Computed values

formula  system  theory  remark  axial ⁹¹Zr hyperfine coupling b (A∥ = a + 2b) [MHz]
monoclinic zirconia  N–N defect pair (N_O–N_O), charge +1, spin 1/2, on the O site with 3 Zr at a mean 2.09 Å and the O site with 3 Zr at a mean 2.09 Å, about C1 symmetry, nucleus: Zr with 5 O at 2.10 to 2.19 Å and 2 N at 2.11 to 2.21 Å, 2.11 Å from the atom with the most spin  PBEsol on HSE06 geometries  the isotropic part lacks core polarization  -1.73